Computed values

We ran r2SCAN meta-GGA on an O atom (bonded to 2 In, 1 Ga and 1 Zn; 3.72 Å from the defect) at interstitial H (charge -1; as H on metal; nearest metals Zn at 1.6 Å, Zn at 1.8 Å, Ga at 3.0 Å, Zn at 3.4 Å and Zn at 3.4 Å) in melt-quenched amorphous InGaZnO4 (quench rate 3 K/ps) (remark: such values missed their lab check; a learned potential made the glass; usually not the lowest form at this charge; includes a lasting rearrangement of the glass; the sign means little, as η is near 1) and found that its C_Q (e²qQ/h) of ¹⁷O is 3.12 MHz and its quadrupolar asymmetry parameter ηQ is 0.96. When the reaction O-H* + RuCp2 → O-Ru(C5H5)* + CpH (RuCp2 = bis(cyclopentadienyl)ruthenium) at a full inhibitor layer of butylphosphonic acid (bound by BuPO3H2 + OH* → PC4H10O3* + H2O; 3.4 per nm²), less one molecule per cell, on non-crystalline SiO2 with 4.1 surface OH groups per square nanometer (A = 1.45 nm², P = 10 Pa) is calculated with transition-state theory on optB88-vdW//r2SCAN+rVV10 (remark: not checked against measurements; an unconfirmed saddle; one patch of a glass that a learned potential made; the separated products may be too high; the slab has a lower form; with estimated vibrations), the log10 of the net rate per site in s⁻¹ at 150 °C, for this reaction in the absence of competing ones is -16.1, the log10 of the net rate per site in s⁻¹ at 250 °C, for this reaction in the absence of competing ones is -11.0 and the log10 of the net rate per site in s⁻¹ at 350 °C, for this reaction in the absence of competing ones is -9.0.